Simulation summary

glassy InGaZnO4, O atom (neighbours Ga at 1.87 Å (which has 4 O), In at 2.09 Å (6 O), In at 2.13 Å (5 O), Zn at 2.31 Å (5 O)), defect-free melt-quenched model 7, after rearrangement to a lower-energy configuration, 1 eV broadening, energies calibrated against the measured peak of ZnO
functional: LAK with a full core hole on r2SCAN geometries
remark: such values missed their lab check; a learned potential made the glass
rising-edge energy at 0.25 Mb in the O K-edge absorption spectrum: 532.16 eV
O K-edge absorption centroid position in the 528–548 eV window: 538.55 eV
1st peak energy in O K-XANES (of 2 peaks): 533.8 eV
position of the 2nd of 2 oxygen K-edge absorption peaks: 538.6 eV